Computed values

ordered RbCuS0.5Se0.5 (Amm2)
functional: r2SCAN meta-GGA
lowest zone-center optical phonon frequency (negative if imaginary): 31.56 1/cm
average high-frequency dielectric constant: 4.034
directionally averaged long-wavelength refractive index: 2.008

Mg3Hg3Se5Te (P3m1)
functional: GGA-PBEsol
lowest zone-center optical phonon frequency (negative if imaginary): 15.78 1/cm

Ca1 Li4 P2 (R-3m)
functional: r2SCAN meta-GGA
lowest zone-center optical phonon frequency (negative if imaginary): 147.4 1/cm

Be2 Hg2 S5 Zn1 (I-4m2), -1.2% strain applied along the [110] axis
functional: r2SCAN meta-GGA
lowest zone-center optical phonon frequency (negative if imaginary): 18.98 1/cm
average high-frequency dielectric constant: 6.520
directionally averaged long-wavelength refractive index: 2.553

F6 Hg1 Li1 Rb1 (P312)
functional: r2SCAN meta-GGA
lowest zone-center optical phonon frequency (negative if imaginary): -158.3 1/cm

Cu3 Mo1 (Pmmn)
functional: GGA-PBEsol
lowest zone-center optical phonon frequency (negative if imaginary): 102.3 1/cm

calcium metaantimonate (C2/m)
functional: r2SCAN meta-GGA
lowest zone-center optical phonon frequency (negative if imaginary): 149.1 1/cm
average high-frequency dielectric constant: 3.472
directionally averaged long-wavelength refractive index: 1.863

Mg1 Te6 Zn5 (P3m1)
functional: GGA-PBEsol
lowest zone-center optical phonon frequency (negative if imaginary): 22.33 1/cm

Cu1 O1 Te1 Y1 (P4/nmm)
functional: HSE06 hybrid DFT
lowest zone-center optical phonon frequency (negative if imaginary): 57.72 1/cm

GaAl2PAs2 (P3m1), at 1 GPa
functional: GGA-PBEsol
lowest zone-center optical phonon frequency (negative if imaginary): 58.53 1/cm
average lattice thermal conductivity at 300 K: 30.61 W/mK
lattice contribution to the thermal conductivity normal to the c axis at 300 K: 34.58 W/mK
c-axis κ_lat at 300 K: 22.68 W/mK
directionally averaged lattice thermal conductivity at 300 K without isotope scattering: 30.92 W/mK

CuAl2-type CuIn2
functional: PET-OMat-S (machine-learned potential)
lowest zone-center optical phonon frequency (negative if imaginary): 53.31 1/cm

HgZn5S5Se (P3m1)
functional: GGA-PBEsol
lowest zone-center optical phonon frequency (negative if imaginary): 26.03 1/cm